r2SCAN+DMFT at 600 K gives bixbyite Ti₂O₃ (Ia3̄) (double counting: following, bands: r2scan, kelvin: 600) a relative contribution of one type of magnetic ion to the states at the poorer band edge (DMFT) of 92 %.

r2SCAN+DMFT at 600 K predicts that CaTi2O4 (Pnma) (double counting: following, bands: r2scan, kelvin: 600) has a relative contribution of one type of magnetic ion to the states at the poorer band edge (DMFT) of 0.00 %.

PBEsol+DMFT at 600 K gives CaFeO2 (I41/amd) a relative contribution of one type of magnetic ion to the states at the poorer band edge (DMFT) of 75 %.

PBEsol+DMFT at 600 K gives MgV₃Si₂O₈ (R3̄m) (double counting: following, bands: pbesol, kelvin: 600) a relative contribution of one type of magnetic ion to the states at the poorer band edge (DMFT) of 86 %.

r2SCAN+DMFT at 600 K predicts that ZnMo₂O₄ (Fd3̄m) (double counting: following, bands: r2scan, kelvin: 600) has a relative contribution of one type of magnetic ion to the states at the poorer band edge (DMFT) of 0.00 %.